r2SCAN+rVV10 and r2SCAN run on γ-indium(II) selenide (space group R3m) finished: Fröhlich coupling constant α for electrons = 0.271, stabilisation energy of the electron polaron = 7.0 meV, effective mass of the electron polaron = 0.12 mₑ, dimensionless Fröhlich hole–phonon coupling constant = 0.566, hole-polaron binding energy E_b = 15 meV, ⟨ħω_LO⟩ = 26 meV
r2SCAN+rVV10 run on chalcopyrite cadmium tin diphosphide finished: u_rms of Cd along c at 298 K = 0.122 Å, rms displacement of Cd perpendicular to c at 298 K = 0.118 Å, u_rms of Sn along c at 298 K = 0.093 Å, rms displacement of Sn perpendicular to c at 298 K = 0.097 Å, u_rms of P along c at 298 K = 0.101 Å, rms displacement of P perpendicular to c at 298 K = 0.099 Å
r²SCAN run on Bi1 La1 Ni1 (space group F-43m) finished: maximum e_33 over all directions = 0.30 C/m2, maximum d_33 over all directions = 5.6 pC/N, maximum shear piezoelectric coefficient d = 9.7 pC/N, hydrostatic piezoelectric strain coefficient (magnitude) = 0.0 pC/N, highest longitudinal piezoelectric coefficient g = 26.0 mV m/N, maximum piezoelectric coupling k² for the thickness mode = 0.4 %
r2SCAN+rVV10 and r2SCAN run on As2 Ba1 Sr1 Zn1 (space group Cmc21) finished: highest thickness-shear piezoelectric coupling K² = 21.3 %, maximum effective transverse piezoelectric stress constant of a clamped thin film = 1.43 C/m2, maximum piezoelectric energy-harvesting figure of merit (FOM) = 11.2 GPa